formula, space group, case, theory, remark, result
w-AlN, -, "C–Ge complex (C_N–Ge_Al), most stable geometry for each charge state", DD-r²SCAN, not checked against measurements, "relaxation volume (charge +1, Fermi level at the valence band top) 4.2 Å³; relaxation volume (charge +1, Fermi level at the conduction band bottom) 11.2 Å³; slope of the formation energy with tensile biaxial strain in the (001) plane (charge +1, Fermi level at the valence band top) -26 meV/%; slope of the formation energy with tensile strain under uniaxial stress along [100] (charge +1, Fermi level at the valence band top, minimum over orientations) -12 meV/%; slope of the formation energy with tensile strain under uniaxial stress along [100] (charge +1, Fermi level at the valence band top, maximum over orientations) -8 meV/%"
monoclinic HfO₂, -, "C–H complex (C_O–Hᵢ), most stable geometry for each charge state", hybrid DFT (HSE06), not checked against measurements, "relaxation volume (charge +1, Fermi level at the valence band top) 2.2 Å³; relaxation volume (charge +1, Fermi level at the conduction band bottom) 2.3 Å³; slope of the formation energy with tensile biaxial strain in the (001) plane (charge +1, Fermi level at the valence band top) -104 meV/%; slope of the formation energy with tensile strain under uniaxial stress along [100] (charge +1, Fermi level at the valence band top) -3 meV/%"
wurtzite GaN, P63mc, "Cr on Ga's site, in its lowest form at each charge", HSEsol, not checked against measurements, "relaxation volume (charge 0) 1.1 Å³; slope of the formation energy with tensile biaxial strain in the (001) plane (charge 0) -61 meV/%; slope of the formation energy with tensile strain under uniaxial stress along [100] (charge 0, minimum over orientations) -54 meV/%; slope of the formation energy with tensile strain under uniaxial stress along [100] (charge 0, maximum over orientations) -4 meV/%"
MgO, "Fm3̄m, #225", "Ag on the Mg site, most stable geometry for each charge state", DD-r²SCAN, not checked against measurements, "relaxation volume (charge -1, Fermi level at the valence band top) 11.9 Å³; relaxation volume (charge -1, Fermi level at the conduction band bottom) 1.5 Å³; slope of the formation energy with tensile biaxial strain in the (001) plane (charge -1, Fermi level at the valence band top) -188 meV/%; slope of the formation energy with tensile strain under uniaxial stress along [110] (charge -1, Fermi level at the valence band top) -88 meV/%"
α-Al₂O₃, "R3̄c, #167", "Ru at an interstitial site, most stable geometry for each charge state", DD-r²SCAN, not checked against measurements, "relaxation volume (charge +2, Fermi level at the valence band top) 15.1 Å³; relaxation volume (charge +2, Fermi level at the conduction band bottom) 31.2 Å³; slope of the formation energy with tensile biaxial strain in the (001) plane (charge +2, Fermi level at the valence band top) -136 meV/%; slope of the formation energy with tensile strain under uniaxial stress along [100] (charge +2, Fermi level at the valence band top) -48 meV/%"
fluorite-type CoSi2, Fm-3m, Hf on Co's site, DFT (r2SCAN), not checked against measurements, relaxation volume 16.4 Å³; slope of the formation energy with tensile biaxial strain in the (001) plane (minimum over orientations) -457 meV/%; slope of the formation energy with tensile biaxial strain in the (001) plane (maximum over orientations) -13 meV/%; slope of the formation energy with tensile strain under uniaxial stress along [100] (minimum over orientations) -143 meV/%; slope of the formation energy with tensile strain under uniaxial stress along [100] (maximum over orientations) 134 meV/%
rock-salt TiN, Fm-3m, H on N's site, DFT-PBEsol, not checked against measurements, relaxation volume -0.4 Å³; slope of the formation energy with tensile biaxial strain in the (001) plane 11 meV/%; slope of the formation energy with tensile strain under uniaxial stress along [100] 4 meV/%
quartz (SiO₂), "P3₂21, #154", "Si vacancy, most stable geometry for each charge state", DD-r²SCAN, depends on the cell's size; not checked against measurements, "relaxation volume (charge 0) -11.7 Å³; slope of the formation energy with tensile biaxial strain in the (001) plane (charge 0) -67 meV/%; slope of the formation energy with tensile strain under uniaxial stress along [100] (charge 0, minimum over orientations) -85 meV/%; slope of the formation energy with tensile strain under uniaxial stress along [100] (charge 0, maximum over orientations) 65 meV/%"
cubic GaAs, -, "Si on the Ga site, most stable geometry for each charge state", DFT (r2SCAN), -, "relaxation volume (charge +1, Fermi level at the valence band top) -1.8 Å³; relaxation volume (charge +1, Fermi level at the conduction band bottom) 16.0 Å³; slope of the formation energy with tensile biaxial strain in the (001) plane (charge +1, Fermi level at the valence band top) 9 meV/%; slope of the formation energy with tensile strain under uniaxial stress along [110] (charge +1, Fermi level at the valence band top) 4 meV/%"
Mo₃Al, "Pm3̄n, #223", Ru on the Mo site, DFT (r2SCAN), -, relaxation volume (216-site supercell) -2.0 Å³; distance from the defect atom to the nearest Mo atom 2.49 Å; Bader charge of the Ru defect atom -1.40 e
Nb, "Im3̄m, #229", "Nb vacancy at the (112) coherent twin boundary, after a lateral shift from the ideal structure", DFT (r2SCAN), -, relaxation volume (far from the fault) -8.1 Å³
HfZrO₄, "Pc, #7", "Zn at an interstitial site, chemically ordered alloy, most stable configuration on the diffusion path", DFT (r2SCAN), a rival form or path lies close; not checked against measurements, relaxation volume (charge 0) 11.9 Å³
zinc-blende SiGe, F-43m, "Ru on Si's site, an ordered alloy, in its lowest form at each charge", hybrid DFT (HSE06), the same atoms are lower as another defect; not checked against measurements, relaxation volume (charge 0) -1.1 Å³; slope of the formation energy with tensile biaxial strain in the (001) plane (charge 0) 7 meV/%; slope of the formation energy with tensile strain under uniaxial stress along [110] (charge 0) 4 meV/%
WC-type TaN, -, "Zn–vacancy complex (Zn_Ta–V_Ta), in the lowest-energy configuration along its migration path", RPBE, not checked against measurements, relaxation volume -3.7 Å³; local moment on the solute 0.0 μB; change in the total moment from the defect 0.0 μB
InGaZnO₄, "P2/m, #10", "W–vacancy complex (W_In–V_Zn), ordered cations, ground-state configuration in each charge state", HSEsol, not checked against measurements, "relaxation volume (charge +1, Fermi level at the valence band top) -3.4 Å³; relaxation volume (charge +1, Fermi level at the conduction band bottom) 0.3 Å³; slope of the formation energy with tensile biaxial strain in the (001) plane (charge +1, Fermi level at the valence band top) 95 meV/%; slope of the formation energy with tensile strain under uniaxial stress along [100] (charge +1, Fermi level at the valence band top) -13 meV/%"
cubic diamond (C), -, "In substitutional, most stable geometry for each charge state", DD-r²SCAN, -, "relaxation volume (charge 0) 16.1 Å³; slope of the formation energy with tensile biaxial strain in the (001) plane (charge 0) -843 meV/%; slope of the formation energy with tensile strain under uniaxial stress along [110] (charge 0, minimum over orientations) -457 meV/%; slope of the formation energy with tensile strain under uniaxial stress along [110] (charge 0, maximum over orientations) -377 meV/%"